DFT results

formula, system, theory, remark, segregation energy relative to the most stable site in bulk CoSi2 (negative if bound) [eV]
interstitial carbon in the asymmetric Σ17 (1 -5 5)/(-7 -1 1) boundary with 61.9° misorientation in fluorite-structured CoSi2, "site ranked 2 of 107 from the most stable by a learned potential, 0.99 solute atoms per nm²", r2SCAN, not checked against measurements; may depend on the cell's size, -0.70